DFT results

When a substrate-free HfO<sub>2</sub> film 6 cation layers thick, cut parallel to the (001) plane of the antipolar Pbca crystal (10.0 × 5.2 × 5.0 Å cell setting, adsorbate-free, 2 Hf-site Al dopant(s) and 1 vacant O site(s) per 52 Å² cell, dopants at mid-thickness) is calculated with r2SCAN+rVV10 (remark: not checked against measurements; the doped film is only metastable), the site-averaged aluminum effective coordination number is 4.9, the avg. bond length (Al) is 1.889 Å, the average Bader charge on the aluminum atoms is 2.51 e, the nearest-neighbor Al–Al distance is 3.69 Å, the distance from the O vacancy to the nearest Al atom is 2.30 Å and the average change in host bond vectors far from the dopant sites is 0.05 Å.